Computed values

r2SCAN run on Co3NiSi8 (Pm-3m, no. 221), Al substituting for Si, 1 out of 16 (remark: doubtful: it includes the strain energy of another functional's geometry) finished: ΔE_sub = 0.04 eV
PBE run on ordered In0.5Ga0.5P0.5As0.5 (Pmm2, no. 25), Pb substituting for In, in-plane biaxial strain of -1%, (001)-oriented ({001} in the tetragonal setting), 1 of 8 sites doped (remark: doubtful) finished: ΔE_sub = 1.42 eV
PET-OMat-S+D3(BJ) (machine-learned potential) run on ordered W0.5Mo0.5S0.5Se1.5 (P3m1, no. 156), In substituting for Mo, 1 out of 4 finished: ΔE_sub = 4.03 eV
SevenNet-l3i5 (machine-learned potential) run on Ni12Al2BiSb (Fmm2, no. 42), Zn substituting for Al, 1 out of 4 finished: ΔE_sub = 1.14 eV
MACE-MPA-0 (machine-learned potential) run on La2Pt3AuSi4 (C2, no. 5), Ge substituting for Si (site 1 of 2), 1 out of 12 finished: ΔE_sub = 0.30 eV
PBE run on MgSn2SSe2 (P-3m1), Cl substituting for S, 1 in 4 (remark: doubtful) finished: ΔE_sub = 0.22 eV
PET-OMat-S (machine-learned potential) run on NbMoAl10 (R-3), Si substituting for Al (next to 9 Al and 3 Mo), 1 in 40 finished: ΔE_sub = 0.38 eV
PET-OMat-S (machine-learned potential) run on CaF2-type cobalt disilicide, Al substituting for Si, 1 out of 16 finished: ΔE_sub = 0.10 eV
LDA run on ordered Zr0.5Ti0.5SSe (Pm, no. 6), Cl substituting for S (next to 1 Ti and 2 Zr), 1 out of 8 (remark: doubtful: it includes the strain energy of another functional's geometry) finished: ΔE_sub = -0.68 eV
PBE run on tantalum disilicide (P3112, no. 151), Hf substituting for Ta, 1 out of 9 (remark: doubtful: it includes the strain energy of another functional's geometry) finished: ΔE_sub = -0.33 eV
PBEsol run on NiAs-type zirconium monotelluride (P63/mmc, no. 194), Pb substituting for Zr, 1 out of 18 finished: ΔE_sub = 2.87 eV
LAK run on Hf2Si3C5 (Cm, no. 8), Ta substituting for Hf (site 1 of 2), 1 out of 6 (remark: doubtful: it includes the strain energy of another functional's geometry) finished: ΔE_sub = 0.61 eV
r2SCAN run on rutile MnF2 (P42/mnm), Cr substituting for Mn, 1 in 8 (remark: doubtful) finished: ΔE_sub = 0.81 eV
r2SCAN run on titanium (Cmmm, no. 65), Hf substitutional (14-fold site), 1-in-36 doping, with +3% equibiaxial strain parallel to (10-10) finished: ΔE_sub = -0.08 eV
PBE run on B1 lithium chloride, Mg substituting for Li, 1 out of 27 (remark: doubtful: it includes the strain energy of another functional's geometry) finished: ΔE_sub = 3.07 eV
RPBE run on B20 CoGe (P213), Pt substituting for Co, 1 in 16 (remark: doubtful: it includes the strain energy of another functional's geometry) finished: ΔE_sub = 0.04 eV